Computed values

amorphous SiO2 with 4.1 Si-CH3 per nm², surface Si atom (bonded to 4 O; 2.1 Å below the surface's top heavy atom; one of 2 alike); r2SCAN+rVV10 (remark: one small patch, and a learned potential made the glass); smallest bond length d(Si–O) 1.60 angstrom; maximum Si–O bond length 1.65 angstrom